{"formula": "wurtzite cadmium selenide", "case": "uniaxial [11-20] strain of -0.75%", "xc": "SOGGA", "E_strained − E_unstrained [meV/atom]": 0.248, "uniaxial normal stress (compression negative) [GPa]": -0.310}
{"formula": "LaYTl2S4", "sg": "P2/m", "case": "+2.4% biaxial strain in the (001) plane, other dimensions held", "xc": "PBEsol", "E_strained − E_unstrained [meV/atom]": 10.38, "average in-plane stress (σxx + σyy)/2 (tensile > 0) [GPa]": 2.499}
{"formula": "SbSeCl", "sg": "C2/m", "case": "+1% biaxial strain in the (100) plane", "xc": "rVV10", "E_strained − E_unstrained [meV/atom]": 0.750, "average in-plane stress (σxx + σyy)/2 (tensile > 0) [GPa]": 0.423}
{"formula": "BaZrAsPO8", "sg": "Cm, no. 8", "case": "(001) in-plane biaxial strain of -2.4%, no out-of-plane cell relaxation", "xc": "PET-OMAD-S+D3(BJ) (machine-learned potential)", "E_strained − E_unstrained [meV/atom]": 8.473, "average in-plane stress (σxx + σyy)/2 (tensile > 0) [GPa]": -3.913}
{"formula": "Si3C", "sg": "P-4m2, no. 115", "case": "(001) in-plane biaxial strain of +1.6%, no out-of-plane cell relaxation", "xc": "PET-OMat-S (machine-learned potential)", "E_strained − E_unstrained [meV/atom]": 6.009, "average in-plane stress (σxx + σyy)/2 (tensile > 0) [GPa]": 3.883}
{"formula": "Ta2WO8", "sg": "Cm", "case": "+2.25% biaxial strain in the (001) plane, other dimensions held", "xc": "SevenNet-0 (machine-learned potential)", "remark": "doubtful", "E_strained − E_unstrained [meV/atom]": 23.87, "average in-plane stress (σxx + σyy)/2 (tensile > 0) [GPa]": 11.29}
{"formula": "CuAlS2 (copper aluminum disulfide)", "sg": "P63/mmc, no. 194", "case": "uniaxial [11-20] strain of +1.2%", "xc": "MACE-MPA-0+D3(BJ) (machine-learned potential)", "E_strained − E_unstrained [meV/atom]": 0.743, "uniaxial normal stress (compression negative) [GPa]": 1.101}
{"formula": "cubic boron arsenide", "sg": "F-43m, no. 216", "case": "+3% strain along the [001] axis, no transverse cell relaxation", "xc": "r²SCAN+D3(BJ)-ATM", "E_strained − E_unstrained [meV/atom]": 10.91, "uniaxial normal stress (compression negative) [GPa]": 8.490}
{"formula": "MgCu2GeTe4", "sg": "I-42m, no. 121", "case": "(001)-plane biaxial strain: +3%", "xc": "MACE-MPA-0 (machine-learned potential)", "E_strained − E_unstrained [meV/atom]": 7.836, "average in-plane stress (σxx + σyy)/2 (tensile > 0) [GPa]": 1.423}
{"formula": "Lu2BiAsO8", "sg": "C2, no. 5", "case": "(001)-plane biaxial strain: +2.4%", "xc": "r²SCAN+rVV10", "remark": "doubtful: the cells may differ in a second way, such as a distortion that only some of them made, so their differences needn't come from the stated change", "E_strained − E_unstrained [meV/atom]": 6.726, "average in-plane stress (σxx + σyy)/2 (tensile > 0) [GPa]": 4.649}
{"formula": "Li2PtO3 (lithium platinate)", "sg": "C2/m, no. 12", "case": "uniaxial [100] strain of +2.25%", "xc": "r2SCAN", "E_strained − E_unstrained [meV/atom]": 2.542, "uniaxial normal stress (compression negative) [GPa]": 3.892}
{"formula": "FrLuSe2", "sg": "R-3m, no. 166", "case": "(10-10)-plane biaxial strain: -0.8%", "xc": "PBEsol", "E_strained − E_unstrained [meV/atom]": 1.051, "average in-plane stress (σxx + σyy)/2 (tensile > 0) [GPa]": -0.695}